LaAl4AgS8 (R3m) was studied in PBEsol, where its bulk modulus equals 73 GPa. BaCaMg (I4mm) was studied in PET-OMat-S (machine-learned potential), where its bulk modulus equals 15 GPa. Sn3Ge3Si2 (P3m1) was studied in MACE-MPA-0 (machine-learned potential), where its bulk modulus equals 58 GPa. Within SevenNet-l3i5+D3(BJ) (machine-learned potential), CuNbF6 (Fm-3m) is found to have a bulk modulus of 42 GPa. Within MACE-MPA-0 (machine-learned potential), ZnSc2In (Pmmm) is found to have a bulk modulus of 62 GPa. ZrZnGa (C2/m) was studied in PBEsol, where its bulk modulus equals 123 GPa. CuZn2Si (Pmm2) was studied in PBEsol, where its bulk modulus equals 92 GPa. Within PET-OMat-S (machine-learned potential), SrPdAl3 (I4mm) is found to have a bulk modulus of 67 GPa. Within PBEsol, AgBO2 (Cc) is found to have a bulk modulus of 26 GPa. Within PET-OMat-S (machine-learned potential), Ti2VMoSi4 (Pmm2) is found to have a bulk modulus of 155 GPa. ZrTa2Ga4 (I4/mmm) was studied in PBEsol, where its bulk modulus equals 153 GPa. ScPdCu (Cmcm) was studied in PBEsol, where its bulk modulus equals 128 GPa.